Compound & Space group & System & Theory & Remark & Result \\
\hline
Pb$_{4}$SnSe$_{5}$ & #139 & +0.8% axial strain in the [001] direction & PET-OMAD-S (machine-learned potential) & - & strain energy 0.647 meV/atom; uniaxial stress (tension positive) 0.921 GPa \\
PtPdTe4 & P2/m & -1% biaxial strain in the (001) plane & PET-MAD-S 1.6 (machine-learned potential) & - & strain energy 1.177 meV/atom; average in-plane stress (σ$_{xx}$ + σ$_{yy}$)/2 (tensile > 0) -0.716 GPa \\
PtAgCuAl & #47 & (001) in-plane biaxial strain of +2% & PET-MAD-S 1.6 (machine-learned potential) & - & strain energy 7.440 meV/atom; average in-plane stress (σ$_{xx}$ + σ$_{yy}$)/2 (tensile > 0) 3.928 GPa \\
Nb2AsP3 & Cm & -2.25% uniaxial strain along [001], other dimensions held & GGA-PBE & - & strain energy 7.723 meV/atom; uniaxial stress (tension positive) -6.548 GPa \\
Cr$_{2}$SbTe & #187 & (0001) in-plane biaxial strain of -2.4% & SevenNet-0 (machine-learned potential) & - & strain energy 4.947 meV/atom; average in-plane stress (σ$_{xx}$ + σ$_{yy}$)/2 (tensile > 0) -1.433 GPa \\
Al$_2$GaInO$_6$ & Cm, #8 & +4.5% biaxial strain in the (010) plane, other dimensions held & MACE-MPA-0 (machine-learned potential) & - & strain energy 45.94 meV/atom; average in-plane stress (σ$_{xx}$ + σ$_{yy}$)/2 (tensile > 0) 13.06 GPa \\
YScInAlO$_{6}$ & #146 & +3% axial strain in the [1$\bar{1}$00] direction & GGA-PBE & - & strain energy 5.942 meV/atom; uniaxial stress (tension positive) 5.322 GPa \\
Cs$_{2}$RbF$_{3}$ & #139 & +2.4% biaxial strain parallel to (110), zero out-of-plane strain & GGA-PBE & - & strain energy 4.457 meV/atom; average in-plane stress (σ$_{xx}$ + σ$_{yy}$)/2 (tensile > 0) 1.010 GPa \\
zinc blende AlAs & #216 & (110) in-plane biaxial strain of -1.5% & DFT-LDA & - & strain energy 4.947 meV/atom; average in-plane stress (σ$_{xx}$ + σ$_{yy}$)/2 (tensile > 0) -2.389 GPa \\
CaFCl & #129 & (001) in-plane biaxial strain of +1.5% & optB88-vdW & - & strain energy 2.083 meV/atom; average in-plane stress (σ$_{xx}$ + σ$_{yy}$)/2 (tensile > 0) 1.200 GPa \\
wurtzite ZnTe & - & +3% biaxial strain parallel to (0001), zero out-of-plane strain & DFT-LDA & doubtful: it includes the strain energy of another functional's geometry & strain energy 36.35 meV/atom \\
Ag$_{8}$Cu$_{7}$Al & #156 & +1.5% [11$\bar{2}$0] uniaxial strain, lateral dimensions fixed & PET-OMat-S (machine-learned potential) & - & strain energy 1.474 meV/atom; uniaxial stress (tension positive) 2.008 GPa \\
In2GaAs3 & I-4m2 & -0.8% biaxial strain in the (001) plane & PET-OMat-S (machine-learned potential) & - & strain energy 0.853 meV/atom; average in-plane stress (σ$_{xx}$ + σ$_{yy}$)/2 (tensile > 0) -0.621 GPa \\
NaHZnSiO$_{4}$ & #19 & (100) in-plane biaxial strain of +1.5% & GGA-PBEsol & - & strain energy 1.983 meV/atom; average in-plane stress (σ$_{xx}$ + σ$_{yy}$)/2 (tensile > 0) 2.112 GPa \\
Ba2SrPbO & P4/mmm & +3.6% biaxial strain in the (001) plane & GGA-PBE & doubtful & strain energy 13.04 meV/atom \\
SnSi2 & Imma & +4.5% shear strain between [100] and [001] & SevenNet-l3i5 (machine-learned potential) & - & strain energy 6.109 meV/atom; shear stress 1.753 GPa \\
PbZrO$_{3}$ & #99 & (100) in-plane biaxial strain of +1.5% & PW91 & - & strain energy 3.896 meV/atom; average in-plane stress (σ$_{xx}$ + σ$_{yy}$)/2 (tensile > 0) 2.781 GPa \\
2H-Si$_{0.5}$Ge$_{0.5}$ & - & (0001) in-plane biaxial strain of +3.6% & Tersoff (force field) & - & strain energy 32.35 meV/atom; average in-plane stress (σ$_{xx}$ + σ$_{yy}$)/2 (tensile > 0) 6.386 GPa \\
Hf3ZrS6Se2 & Cm & +2.4% biaxial strain in the (100) plane & MACE-MPA-0+D3(BJ) (machine-learned potential) & - & strain energy 12.31 meV/atom; average in-plane stress (σ$_{xx}$ + σ$_{yy}$)/2 (tensile > 0) 3.488 GPa \\
ordered In$_{0.5}$Ga$_{0.5}$P & #156 & (0001) in-plane biaxial strain of +0.8% & GFN1-xTB (tight binding) & - & strain energy 1.304 meV/atom; average in-plane stress (σ$_{xx}$ + σ$_{yy}$)/2 (tensile > 0) 1.106 GPa \\
Fe$_{5}$Pt$_{2}$Ni$_{4}$Ag & #25 & [010]–[001] shear strain: +0.75% & EAM (force field) & - & strain energy 0.168 meV/atom; shear stress 0.611 GPa \\
Ta5VC6 & P-3m1 & +3% uniaxial strain along [11-20] & PET-OMat-S (machine-learned potential) & - & strain energy 12.15 meV/atom; uniaxial stress (tension positive) 11.79 GPa \\
ZrSSe & - & nanosheet, -0.8% in-plane biaxial strain & PET-MAD-S 1.6+D3(BJ) (machine-learned potential) & - & strain energy 1.441 meV/atom; mean in-plane 2D stress (positive = tensile) -0.724 N/m \\
YScIn$_{2}$N$_{4}$ & #25 & +0.8% axial strain in the [100] direction & PET-OMat-S (machine-learned potential) & - & strain energy 0.735 meV/atom; uniaxial stress (tension positive) 2.211 GPa \\
ZrRuN$_{2}$ & #166 & +2% biaxial strain parallel to (0001), zero out-of-plane strain & GGA-PBE & - & strain energy 18.59 meV/atom; average in-plane stress (σ$_{xx}$ + σ$_{yy}$)/2 (tensile > 0) 13.61 GPa \\
MgZn$_{6}$O$_{7}$ & #8 & +1.5% biaxial strain parallel to (001), zero out-of-plane strain & SevenNet-0 (machine-learned potential) & - & strain energy 4.754 meV/atom; average in-plane stress (σ$_{xx}$ + σ$_{yy}$)/2 (tensile > 0) 3.983 GPa \\
Ti$_{2}$NbN$_{3}$ & #164 & +2.4% biaxial strain parallel to (0001), zero out-of-plane strain & PET-OMat-S (machine-learned potential) & - & strain energy 20.07 meV/atom; average in-plane stress (σ$_{xx}$ + σ$_{yy}$)/2 (tensile > 0) 12.71 GPa \\
Fe$_{2}$CoNi & #187 & +2% biaxial strain parallel to (11$\bar{2}$0), zero out-of-plane strain & MEAM (force field) & - & strain energy 11.86 meV/atom; average in-plane stress (σ$_{xx}$ + σ$_{yy}$)/2 (tensile > 0) 7.896 GPa \\
Tl$_{4}$Ga$_{4}$S$_{3}$Se$_{5}$ & #156 & (0001) in-plane biaxial strain of +2% & PET-MAD-S 1.6+D3(BJ) (machine-learned potential) & - & strain energy 5.670 meV/atom; average in-plane stress (σ$_{xx}$ + σ$_{yy}$)/2 (tensile > 0) 1.665 GPa \\
ordered Al$_{0.5}$Ga$_{0.5}$P & #156 & (0001) in-plane biaxial strain of -2% & GFN1-xTB (tight binding) & - & strain energy 8.920 meV/atom; average in-plane stress (σ$_{xx}$ + σ$_{yy}$)/2 (tensile > 0) -3.406 GPa \\
AlBNAs & P-6m2 & +2% uniaxial strain along [11-20], other dimensions held & PBE+D3(BJ) & - & strain energy 7.133 meV/atom; uniaxial stress (tension positive) 7.840 GPa \\
InGa$_{2}$As$_{3}$ & #119 & (001) in-plane biaxial strain of +1.2% & GGA-PBE & - & strain energy 1.835 meV/atom; average in-plane stress (σ$_{xx}$ + σ$_{yy}$)/2 (tensile > 0) 1.008 GPa \\